DFT results

With HISS, we obtain for a (101)-oriented surface of Ga2SnBi2 [I4/mmm, tetragonal] (thickness t = 7.5 Å) a work function φ of 4.18 eV.
Calculations on the point defect Ge_Si (site 5 of 5) in CoPtNi2Si5 [P3m1, trigonal] (on 1 of 20 sublattice sites) with PBEsol yield a density of states within about 0.4 eV of the Fermi energy of 0.389 states/eV per atom.
With r2SCAN+D3(BJ)-ATM, we obtain for the point defect Zr_Mo in wolframite-type MgMoO4 (x_Zr = 25%) a total spin moment ms of the cell of 2 Bohr magnetons and a highest spin moment of any atom of 0.720 Bohr magnetons.
With r2SCAN+SOC, we obtain for the point defect Al_Ga in Au2Ga2Sn [P63/mmc, hexagonal] (on 1 of 12 sublattice sites) (remark: doubtful: it includes the strain energy of another functional's geometry) a substitution energy of -0.37 eV.